First-principles data

r²SCAN+rVV10 run on Cs₂CeCl₄F₂ (C2/m) finished: number of 3p electrons per chlorine atom in filled states = 5.5, occupied Cl 3p band center relative to the valence band maximum = -0.71 eV, number of 2p electrons per fluorine atom in filled states = 5.4, occupied F 2p band center relative to the valence band maximum = -2.64 eV